Formula & Space group & System & measured & Method & Remark & Result \\
\hline
tetragonal TaFePt2 & No. 139 & - & - & DFT-PBEsol & - & a 3.829 angstrom; lattice parameter c 7.897 angstrom; density 17.99 g/cm^3; ⟨dNN⟩ 2.707 angstrom; minimum distance between any two atoms 2.707 angstrom \\
RbCaCl3 & I4/mcm & (100) surface, 3.7 Å film & - & DFT-HSE06 & - & electron affinity χ 1.90 eV \\
trigonal Ba5Sr2Au2 & No. 164 & (11-20) face, 8.9 Å film & - & AM05 & - & workfunction 0.98 eV \\
tetragonal YNbO4 & No. 88 & (101) face, 9.3 Å film & bulk YNbO4 (C2/c): optical gap = 4.3 eV (luminescence excitation spectrum) & HSE12s & doubtful: the cells may differ in a second way, such as a distortion that only some of them made, so their differences needn't come from the stated change & calculated E_gap 5.38 eV \\
cubic CuTeSe & No. 198 & (001) face, 9.4 Å film & - & BLYP & - & workfunction 4.77 eV \\
B11 TiAu & No. 129 & Au-site Hf, 1 in 16 & - & MACE-MPA-0 (machine-learned potential) & - & energy of substitution 1.25 eV \\
MgPtCuIn & F-43m & - & - & DFT-HSE06 & - & near-Fermi-level density of states (DOS, window half-width ≈ 0.4 eV) 0.267 states/eV per atom \\
orthorhombic BaEuH2Cl2 & No. 74 & - & - & PET-OMat-S (machine-learned potential) & - & Hill shear modulus 19.47 GPa; VRH Young's modulus 49.37 GPa; highest phonon frequency at q = 0 for the cell used in the calculation 914.4 cm^-1; formation energy referenced to the P4/nmm phases of EuHCl and BaHCl 24.66 meV/atom; Poisson's ratio (Voigt–Reuss–Hill average) 0.268; longitudinal acoustic velocity (polycrystalline average) 3.631 km s⁻¹ \\